Compound; Space group; Functional; Result
tetragonal Tl₃HgBr₅; I4/mcm, no. 140; r2SCAN+rVV10; "theoretical density 7.08 g/cm^3; formation energy with respect to competing phases 26 meV per atom; cohesive energy per atom 2.50 eV/atom"
tetragonal Y₃Sc₆Tl₂PbC₃; P4/mmm, no. 123; DFT (r2SCAN); "theoretical density 6.43 g/cm^3; formation energy with respect to competing phases 22 meV per atom; total density of states (TDOS) at E_F 0.32 per eV per atom"
ScOF; R-3m; r2SCAN+D4; "theoretical density 4.12 g/cm^3; formation energy with respect to competing phases 71 meV per atom"
orthorhombic MgPtSi; Pnma, no. 62; DFT (PBE); "theoretical density 8.39 g/cm^3; formation energy with respect to competing phases -72 meV per atom; cohesive energy per atom 4.59 eV/atom; total density of states (TDOS) at E_F 0.31 per eV per atom"